Simulation summary

When Fe2Ru3Si [P-3m1] is calculated with r2SCAN, the magnetic moment is 0.00 μ_B/atom.